Calculations on orthorhombic LaTh$_{2}$Ir$_{3}$Cd$_{3}$ [Amm2] with r²SCAN yield a mean distance from La to its 11 nearest neighbours of 3.259 Å.